Calculated properties

gas-phase ligand exchange Ir(cod)Cp + AlH3 → IrH(cod) + AlH2Cp, cod: 1,5-cyclooctadiene; ωB97X-D3(BJ); Ir-H distance (new bond in the first product): 1.64 Å; Ir-H Mayer bond order (new bond in the first product): 0.91; Hirshfeld charge on the Ir in the first product: 0.16 e; Al-C distance (new bond in the second product): 2.23 Å; Al-C Mayer bond order (new bond in the second product): 1.88; Hirshfeld charge on the Al in the second product: 0.40 e